Computed values

According to a mean-field microkinetic model on RPBE//rev-vdW-DF2 (worse than guessing on published processes), Mo thermal ALD process Mo(C6H6)(CO)3/NH3/H2 on Mo(110) (doses: 10 Pa for 2 s then 100 Pa for 10 s then 100 Pa for 10 s, with 5 s purges) (remark: this model missed its lab check; the model has no sink for the precursor's carbon, so any that stays limits growth; self-limited growth, with solid C favoured; the precursor alone deposits more if its residues can form a compound; growth that counts as self-limited may still rise with the dose) has a net Mo GPC at 300 °C of 1.7 atoms/nm².
According to a mean-field microkinetic model on RPBE//rev-vdW-DF2 (worse than guessing on published processes), thermal MoSi2 ALD on Si-terminated hexagonal MoSi2(10-11) using a MoBr4/Si3H8 pulse sequence (doses: 10 Pa for 2 s then 100 Pa for 10 s, with 5 s purges) (remark: this model missed its lab check; growth from the precursor alone may be false; some by-products' volatility is assumed; saturation is unsure, as dense layers rebuild the surface; no growth of MoSi2; that may be false, as this functional puts deposition too far uphill; not yet steady) has a net Mo GPC at 200 °C of 0.00 atoms/nm² and a net Si GPC at 200 °C of 0.00 atoms/nm².
According to a mean-field microkinetic model on rev-vdW-DF2 (worse than guessing on published processes), thermal ALD of Mo5Si3 on Si-terminated Mo5Si3(110) using MoF6, Si2Cl6 and H2 in sequence (doses: 10 Pa for 2 s then 100 Pa for 10 s then 100 Pa for 10 s, with 5 s purges) (remark: this model missed its lab check; saturation is unsure, as dense layers rebuild the surface; self-limited growth, off the film's composition) has a net Mo GPC at 400 °C of 0.16 atoms/nm² and a net Si GPC at 400 °C of 0.00 atoms/nm².